crystal, symmetry, case, theory, remark, result, observed
Sn2CaS3, "I4/mmm, #139", -, mTASK, -, directionally averaged hole effective mass (harmonic mean) 0.108 mₑ; median photon energy of the optical transitions 3.187 eV, -
MgAgAs-type PtTiGe, -, +0.75% uniaxial strain along [110], PBEsol, -, min. optical phonon freq. at Γ (imag. as negative) 195.8 cm-1; average high-frequency dielectric constant 19.24; isotropically averaged refractive index n(λ → ∞) 4.386, -
ZnFeSb, P4/nmm, -, r2SCAN, "doubtful: a missing or small moment may come from starting with too little spin, or none", min. optical phonon freq. at Γ (imag. as negative) 110.9 cm-1, -
ZnCuNb, "P-6m2, #187", on the lattice of NbIrZn, PET-MAD-S 1.6 (machine-learned potential), -, min. optical phonon freq. at Γ (imag. as negative) 86.66 cm-1, -
SnO2, "Pnma, #62", on the lattice of TiO2, PBEsol, without LO-TO splitting, highest optical phonon frequency at Γ 817 cm-1, "unstrained SnO2 (rutile, P42/mnm): highest zone-centre phonon 776 cm⁻¹ (B2g Raman)"
Pb2Fe, "I4/mcm, #140", -, LDA (VWN), -, "near-Fermi-level density of states (DOS, window half-width ≈ 0.2 eV) 0.837 states/eV per atom; spin polarization near EF -43.07 %; highest spin magnetic moment among all atomic sites 2.425 μ_B", -
NbAlPb2O6, "Pmm2, #25", -, r2SCAN, -, atomic volume 12.3 Å3/atom, -
BiInBa2O6, "Fm-3m, #225", -, r2SCAN, -, ρ_calc 7.574 g/cm³; average nearest-neighbor distance 2.280 angstrom; lattice parameter along the a axis 8.476 angstrom; average In-site bond length (6 nearest neighbors) 2.143 angstrom, -
ZrNaRbF6, "P312, #149", -, LDA, -, atomic volume 16.8 Å3/atom, -
NiAu4Cu, P4/mmm, -, r2SCAN, -, min. optical phonon freq. at Γ (imag. as negative) 47.77 cm-1, -
HgMg6S6Se, "R3m, #160", -, PET-OMat-S (machine-learned potential), -, atomic volume 24.2 Å3/atom, -
AlInPAs, "R3m, #160", -, PBEsol, without LO-TO splitting, highest optical phonon frequency at Γ 429 cm-1, -
MnPb2O3, "Immm, #71", -, r2SCAN, not the ground state, "near-Fermi-level density of states (DOS, window half-width ≈ 0.2 eV) 0.157 states/eV per atom; spin polarization near EF 18.43 %; highest spin magnetic moment among all atomic sites 3.237 μ_B", -
WTiN, "P31m, #157", -, r2SCAN, -, formation enthalpy -0.94 eV/atom, -
CsRbCaBrI3, Imm2, on the lattice of CsRbCaClI3, PBEsol, without LO-TO splitting, highest optical phonon frequency at Γ 304 cm-1, -
SrBaTe2, "R3m, #160", -, PBEsol, -, directionally averaged hole effective mass (harmonic mean) 0.336 mₑ; isotropic shear modulus μ (Hill approximation) 17.53 GPa; Young's modulus (Voigt–Reuss–Hill average) 44.68 GPa; C11 50.41 GPa; C12 22.92 GPa, -
In2Y2Se5S, "Cm, #8", -, LDA, -, theoretical E_gap 0.20 eV, -
hcp Rh, P63/mmc, -, PBEsol, -, incompressibility 295 GPa, "Rh (fcc, Fm-3m): bulk modulus 276 GPa"
GaZnZr4, "I422, #97", -, r2SCAN, -, basal-plane ρe-ph at 300 K 96.39 μΩ·cm; phonon resistivity ρph parallel to c at T = 300 K 29.79 μΩ·cm; electron-phonon coupling parameter 0.401; electronic mean free path ℓ at 300 K 3.576 nm, -
VRh3, Pm-3m, +2.4% uniaxial strain along [001], HISS, -, "near-Fermi-level density of states (DOS, window half-width ≈ 0.2 eV) 0.355 states/eV per atom; mean Fermi velocity ⟨vF⟩ 6.874 10⁵ m/s; energy difference ΔE with respect to the unstrained lattice 8.149 meV/atom; uniaxial stress σ (positive in tension) 8.384 GPa", -
AlLiCa, "P-62m, #189", -, PET-OMat-S (machine-learned potential), doubtful: it relaxed to a cell whose proportions differ from the given one's by over 8%, C44 19.48 GPa; ν_VRH 0.354; polycrystalline longitudinal sound velocity 4.941 km s⁻¹; polycrystalline transverse sound velocity 2.347 km s⁻¹; Debye temperature from elastic wave velocities 268.6 K, -
Li3Cl2At, Imm2, -, HISS, -, conduction-band effective mass 0.39 mₑ, -
Co3Ru3TiTa, "P4mm, #99", -, PBEsol, -, incompressibility 271 GPa, -
VP2, "C2/m, #12", -1.6% uniaxial strain along [001], r²SCAN+D3(BJ), -, "near-Fermi-level density of states (DOS, window half-width ≈ 0.2 eV) 0.120 states/eV per atom; energy difference ΔE with respect to the unstrained lattice 3.653 meV/atom; uniaxial stress σ (positive in tension) -5.572 GPa", -